Calculated properties

| Compound | Symmetry | Case | Functional | Remark | Result |
|---|---|---|---|---|---|
| orthorhombic MgIn$_{2}$GeN$_{4}$ | Pmm2 | using the MgIn$_{2}$SnN$_{4}$ cell parameters | r²SCAN | - | mean nearest-neighbour (NN) spacing 2.057 Å; mean Ge-site bond distance (CN = 5) 2.138 Å |
| trigonal MgAl$_{2}$GeO$_{6}$ | P-3m1 | under biaxial strain of -2.4% in the (0001) plane, other dimensions fixed | HSE06+D3 | - | mean nearest-neighbour (NN) spacing 1.801 Å; shortest Al–X distance (X in the first shell) 1.680 Å; longest Al–neighbour distance in the first coordination sphere 1.775 Å |
| SrCaSe4 | P4/nbm | on the lattice of SrCaTe4 | HSE | - | mean nearest-neighbour (NN) spacing 2.766 Å; mean distance between the Se site and its first-shell neighbors 2.431 Å |
| BaLa5Se8 | I-4 | on the lattice of BaLa5S8 | r²SCAN | - | mean nearest-neighbour (NN) spacing 2.977 Å; mean Se-site bond distance (CN = 9) 3.163 Å |
| triclinic C$_{10}$H$_{8}$Cl$_{2}$CuI$_{2}$N$_{2}$ | P-1 | +1.5% [100] uniaxial strain, lateral dimensions fixed | r2SCAN+D3(BJ) | - | mean nearest-neighbour (NN) spacing 1.341 Å; shortest C–X distance (X in the first shell) 1.081 Å; longest C–neighbour distance in the first coordination sphere 1.388 Å |
| hexagonal Sc$_{3}$CoGa$_{3}$Ge$_{2}$ | P-62m | +1.5% [1-100] uniaxial strain, lateral dimensions fixed | r²SCAN | - | mean nearest-neighbour (NN) spacing 2.578 Å; shortest Sc–X distance (X in the first shell) 2.641 Å; longest Sc–neighbour distance in the first coordination sphere 3.174 Å |
| tetragonal Zr$_{2}$MoSi$_{2}$ | P4/mbm | [110], [001] shear strain component = +1.8% | r²SCAN | - | mean nearest-neighbour (NN) spacing 2.559 Å; shortest Si–X distance (X in the first shell) 2.417 Å; longest Si–neighbour distance in the first coordination sphere 2.817 Å |
| cubic Ba$_{2}$IrPdO$_{6}$ | Fm-3m | using the Ba$_{2}$IrNiO$_{6}$ cell parameters | GGA-PBEsol | doubtful | mean nearest-neighbour (NN) spacing 2.132 Å; mean Pd-site bond distance (CN = 6) 2.036 Å |
| RhLi7 | Fm-3m | +1.12% shear strain between [001] and [110] | r²SCAN | - | mean nearest-neighbour (NN) spacing 2.791 Å; shortest Li–X distance (X in the first shell) 2.791 Å; longest Li–neighbour distance in the first coordination sphere 2.813 Å |
| hexagonal trititanium aluminide | P6$_{3}$/mmc | [1-100], [0001] shear strain component = +1.8% | r²SCAN | - | mean nearest-neighbour (NN) spacing 2.806 Å; shortest Ti–X distance (X in the first shell) 2.804 Å; longest Ti–neighbour distance in the first coordination sphere 2.943 Å |
| monoclinic In$_{2}$Sb$_{2}$S$_{3}$Te$_{3}$ | P2/m | [100], [010] shear strain component = +2.4% | r2SCAN+D3(BJ) | - | mean nearest-neighbour (NN) spacing 2.706 Å; shortest S–X distance (X in the first shell) 2.528 Å; longest S–neighbour distance in the first coordination sphere 3.111 Å |
| hexagonal ScCo$_{3}$B$_{2}$ | P6/mmm | [11-20], [0001] shear strain component = +1.5% | r²SCAN | - | mean nearest-neighbour (NN) spacing 2.152 Å; shortest Co–X distance (X in the first shell) 2.016 Å; longest Co–neighbour distance in the first coordination sphere 2.042 Å |
| tetragonal MgSc$_{4}$Co$_{5}$ | P4/mmm | using the MgV$_{4}$Co$_{5}$ cell parameters | r²SCAN | - | mean nearest-neighbour (NN) spacing 2.513 Å; mean Sc-site bond distance (CN = 8) 2.535 Å |
| tetragonal MgMnSe$_{2}$ | P-4m2 | under biaxial strain of +2% in the (001) plane, other dimensions fixed | GGA-PBEsol | - | mean nearest-neighbour (NN) spacing 2.562 Å; shortest Mn–X distance (X in the first shell) 2.547 Å; longest Mn–neighbour distance in the first coordination sphere 2.547 Å |
| orthorhombic CrNi$_{3}$Al$_{2}$ | Cmmm | 120° spiral magnetic order | GGA-PBEsol | - | mean nearest-neighbour (NN) spacing 2.465 Å |
| orthorhombic Cd$_{3}$HgS$_{4}$ | Amm2 | under biaxial strain of +1.5% in the (010) plane, other dimensions fixed | HSE | - | mean nearest-neighbour (NN) spacing 2.550 Å; shortest Hg–X distance (X in the first shell) 2.551 Å; longest Hg–neighbour distance in the first coordination sphere 2.646 Å |